Simulation summary

Formula  Symmetry  Case  Functional  Remark  Result
intermediate (INT) along the aqueous-phase pathway for Si–O bond breaking by the OH⁻ anion in the Si(OH)3-OSiF3 cluster model of SiO2  -  3 further explicit waters, etchant at 1 mol/L, associative path; at this point: adduct  B3LYP-D4/C-PCM  -  Si–O_LG distance (LG: leaving group) 1.861 angstrom
wurtzite GaN with Sc on 4.17% of the cation sites  -  stress-free, one quasi-random Ga46Sc2N48 cell  HSE06 on r²SCAN+rVV10 geometries  this method missed its lab check  calculated band gap Eg (counting any defect levels) 3.36 eV
GaN (wurtzite), Gd content 8.33% of cation sites  -  (0001) film at +3% biaxial strain, one quasi-random Ga44Gd4N48 cell  r2SCAN  not checked against measurements  open-circuit LA velocity along c, vL^D 7.11 km/s
a free-standing (001) film of 2 cation layers cut from monoclinic (P21/c) HfO2  -  with 2 H2O taken up on each face per 26 Å² cell  r²SCAN+rVV10  not checked against measurements  interlayer spacing between cation layers 1 and 2 (numbered from the surface, averaged over both faces) 2.638 angstrom
wurtzite AlN  P63mc  Ag on Al's site, charge -2, atom: Al with 4 N at 1.80 to 1.91 Å, 3.1 Å from the defect  r²SCAN ΔSCF  such values missed their lab check, which had only other elements  Al 2p core-level shift relative to the perfect crystal -1.20 eV; initial-state contribution to the Al 2p core-level shift relative to the perfect crystal -1.18 eV; final-state relaxation contribution to the Al 2p BE shift from the perfect-lattice value -0.02 eV
F interstitial in a stack of monoclinic HfO2(010) between two Pt(111) electrodes  -  1.9 Å from the electrode's outer plane at interface 1, 9.4×10¹³ per cm²  HSE06  one site in one model; run without spin  number of electrons transferred from the defect to the electrode (Bader) -0.58; fluorine Bader charge -0.78 e
the gas-phase reaction Al(dmap)Cl2 → AlHCl2 + CH3N(CH3)CH2C(CH3)O  -  dmap: 1-dimethylamino-2-propoxide  ωB97M-V//PBE0-D3(BJ)  not checked against measurements  ΔrH(298 K) 317.1 kJ mol⁻¹
interstitial H in a stack of amorphous HfO2 and amorphous SiO2 between TiN(001) electrodes with 1.7 more O per nm²  -  1.0 Å from the electrode's outer plane at interface 1 (with the amorphous HfO2), 8.6×10¹³ per cm²  HSE06  one site in one model  number of electrons transferred from the defect to the electrode (Bader) 0.37; hydrogen Bader charge 0.43 e
clean (0001) face of Al2O3 in the alpha phase  -  O atom (in CHO2; bonded to C; accepting an H bond from O) of reacted HCOOH (split into CHO2 (on Al) and H (on O)), coverage 0.73 per nm²  r²SCAN ΔSCF on r²SCAN+rVV10 geometries  other products may be lower  O 1s binding energy (referenced to the vacuum level of the adsorbate-free surface, calibrated to one measured line) 536.85 eV; XPS chemical shift of O 1s from the substrate component 1.51 eV; initial-state term of ΔEB(O 1s) relative to the substrate line 0.69 eV; O 1s XPS shift due to final-state effects, measured from the substrate's own peak 0.82 eV
anatase TiO2  I41/amd  Cr on Ti's site, in its lowest form at each charge  HSE06  an unsure charge correction; the supercell may bias an open shell's anisotropy; not checked against measurements  variation in defect formation energy with Fermi level at the top of the valence band, charge state +1, isotropic volume change of +1.5% 10 meV; ΔE_form (+2% biaxial strain, (001) plane, q = +1, EF at VBM) 41 meV; formation energy at +1% strain under [100] uniaxial stress relative to the unstrained crystal, charge state +1, energetically most favourable orientation, Fermi level at the valence band maximum -7 meV
zincblende indium(III) arsenide  No. 216  Ta(In)  r²SCAN+rVV10  the spin is unsure  number of unpaired electrons in the +2 charge state 0.0; number of unpaired electrons in the +1 charge state 1; m_loc(Ta), q = +1, PAW-sphere projection 0.62 μB
bare Ir(111)  -  O atom (in CO; bonded to C; one of 2 alike) of reacted Mo(CO)6 (split into C4MoO4 (on Ir) and 2 × CO (on Ir)), coverage 0.98 per nm²  PBEsol ΔSCF on r²SCAN+rVV10 geometries  its lab check passed, but had no case like this; other products may be lower  EB(O 1s) (EF = 0, calibrated to one experimental line) 532.08 eV
OH-terminated MgO(111) with a bridging OH density of 13.1 nm⁻²  -  C atom (bonded to 3 H and Al; one of 2 alike) of intact adsorbed AlMe2Cl, coverage 1.09 per nm²  PBEsol ΔSCF on r²SCAN+rVV10 geometries  not checked against measurements  C 1s CLS (reference: C bonded to 3 H and Al in AlMe2Cl gas) -3.35 eV
surface reaction CH3N(C)CH2CNCH3_ads → CH3N(C)CH2CNCH2_ads + H_ads on single-crystal Ni(111)  -  -  optB88-vdW//rev-vdW-DF2  the same calculation in rev-vdW-DF2 missed its lab check  Ea from the adsorbed reactant 1.25 eV
free pair of neutral antimony and lanthanum atoms  -  lowest electronic state found, spin-unrestricted  scalar-relativistic LDA  unlike r2SCAN's  net number of unpaired electrons at 0.8 Å 2
polar orthorhombic HfO2 (space group Pca2_1) with 12.5% of the cations replaced by Nb and 6.25% of the anions replaced by N  -  stress-free, one quasi-random Hf28Nb4O60N4 cell  r²SCAN+rVV10  -  average transverse effective charge Z*T of Nb 5.99 e; average transverse effective charge Z*T of Hf 5.28 e; average transverse effective charge Z*T of O -2.65 e; average transverse effective charge Z*T of N -3.13 e
gas-phase dissociation Ti(OEt)4 → Ti(OEt)3 + OEt  -  -  ωB97M-V//ωB97X-D3(BJ)  not checked against measurements; a structure keeps a stray imaginary mode  bond dissociation energy at 0 K 3.85 eV
phosphosilicate glass with one P to eight Si (modelled as Si32P4O74)  -  reaction Si-O + NH3 → Si-NH2 + H-O of one molecule with one Si-O bond, at one 1.65 Å bond picked for a low transition state, with the attacked Si bonded to 4 O, and the leaving O to 1 P and 1 Si at an angle of 153° to the bond, with the molecule beside it, before it reacts  r²SCAN+rVV10  the glass is a bond-switching model  Si(attacked)–O(leaving) distance 1.71 angstrom; d(Si–N) between the attacked atom and the N from the molecule 2.03 angstrom; distance between the N of the molecule and the transferred H 1.03 angstrom; internuclear distance r from the migrating H to the leaving-group O 3.06 angstrom
an isolated pair of neutral Sb and Ba atoms  -  lowest electronic state found, relative to the separate atoms  scalar-relativistic LDA  not checked against measurements  interaction energy at a separation of 1.4 Å 71.20 eV; interaction energy at a separation of 1.5 Å 49.64 eV; interaction energy at a separation of 1.6 Å 34.12 eV; interaction energy at a separation of 1.8 Å 15.51 eV; interaction energy at a separation of 2 Å 6.329 eV; interaction energy at a separation of 2.2 Å 1.478 eV
low-density a-InGaZnO4 (ρ = 4.75 g/cm³)  -  O atom (bonded to 1 In, 1 Ga and 1 Zn; 3.19 Å from the defect) at interstitial H (charge -1; as a hydroxyl; nearest metals Ga at 2.4 Å, In at 2.5 Å, Zn at 2.7 Å, In at 2.9 Å and In at 3.0 Å)  HSE06 on r²SCAN geometries  such values missed their lab check; a learned potential made the glass; metals trap two of the electrons, and in HSE06 such forms are almost never as stable as charge +1  ¹⁷O quadrupolar coupling constant C_Q 4.68 MHz
L10 PtZn  -  -  RPBE  not checked against measurements  a-axis Drude plasma energy squared 42.1 eV²; cc component of the squared intraband plasma frequency, (ħω_p,cc)² 71.1 eV²
amorphous In-Ga-Zn-O (In:Ga:Zn = 1:3:6)  -  O atom (bonded to 2 Ga and 2 Zn at 1.87 to 2.15 Å), defect-free, quenched sample 2  LAK on r²SCAN geometries  such values missed their lab check; a learned potential made the glass  ¹⁷O quadrupolar coupling constant C_Q -2.36 MHz
monoanion [Cr(OH)4(H2O)2]⁻ in water solution  -  octahedral, quartet  ωB97M-V/SMD//B3LYP-D4 with 12 explicit outer waters  -  avg. total IAO charge on outer H₂O -0.51 e
gaseous CH2FCHF2  -  name: 1,1,2-trifluoroethane  ωB97M-V without VV10//ωB97X-D3(BJ)  -  dipole moment 1.55 D; mean static electronic polarisability 4.51 Å^3